Calculated properties

When Li on Sr's site in SrTaF7 (P21/m) is calculated with r2SCAN with HSE06 band edges (remark: further charges may be stable), the FWHM at room temperature of the luminescence from electron capture by a centre of charge 0 is 1.01 eV.
When an oxygen self-interstitial in Mo4O16Rb4Th (C2/c, monoclinic) is calculated with r2SCAN with HSE06 band edges (remark: further charges may be stable), the photoluminescence linewidth at room temperature for recombination of a valence-band hole with the defect in charge state -2 is 0.69 eV.
When a cadmium vacancy in CdMgTe2 (Cm, monoclinic) (site 2a at 0.75 0 0.25) is calculated with r2SCAN+rVV10 with HSE06 band edges, the FWHM at room temperature of the luminescence from electron capture by a centre of charge -1 is 0.34 eV.
We ran r2SCAN with HSE06 band edges on antisite zirconium on the lanthanum sublattice in lanthanum zirconium oxide (C2/m, monoclinic) (remark: further charges may be stable) and found that its photoluminescence linewidth at room temperature for recombination of a valence-band hole with the defect in charge state 0 is 0.69 eV.
When O vacancy in SrCa3Hf4O12 (Pm) (site 1b at 0.09 0.5 0.49) is calculated with r2SCAN with HSE06 band edges (remark: further charges may be stable), the photoluminescence linewidth at room temperature for recombination of a valence-band hole with the defect in charge state +1 is 0.66 eV.
We ran r2SCAN+rVV10 with HSE06 band edges on a carbon-for-phosphorus substitution in PSrTe3 (P2_1/c, monoclinic) and found that its FWHM at room temperature of the luminescence from electron capture by a centre of charge 0 is 0.23 eV.
We ran r2SCAN with HSE06 band edges on a magnesium-for-aluminum substitution in Al2MoO6 (P4_2/mnm, tetragonal) (remark: further charges may be stable) and found that its FWHM at room temperature of the luminescence from electron capture by a centre of charge 0 is 0.62 eV.
When interstitial Ti in Ba2TiO4 (P21/c) is calculated with r2SCAN with HSE06 band edges, the FWHM at room temperature of the luminescence from electron capture by a centre of charge +4 is 0.62 eV.
We ran r2SCAN with HSE06 band edges on a fluorine-for-oxygen substitution in Na3O6Rb2Re (C2/m, monoclinic) (site 4i at 0.3 0 0.67) (remark: further charges may be stable) and found that its photoluminescence linewidth at room temperature for recombination of a valence-band hole with the defect in charge state 0 is 0.67 eV.
We ran r2SCAN with HSE06 band edges on a phosphorus-for-sulfur substitution in AuKS5 (Ibam, orthorhombic) (site 16k at 0.21 0.18 0.11) and found that its photoluminescence linewidth at room temperature for recombination of a valence-band hole with the defect in charge state -1 is 0.30 eV.
When a selenium-for-bromine substitution in At5Br3K8 (R-3m, rhombohedral) is calculated with r2SCAN+rVV10 with HSE06 band edges (remark: further charges may be stable), the FWHM at room temperature of the luminescence from electron capture by a centre of charge 0 is 0.37 eV.
We ran r2SCAN+rVV10 with HSE06 band edges on antisite rubidium on the strontium sublattice in Rb2S4SrTh (P2/m, monoclinic) (remark: further charges may be stable) and found that its FWHM at room temperature of the luminescence from electron capture by a centre of charge 0 is 0.45 eV.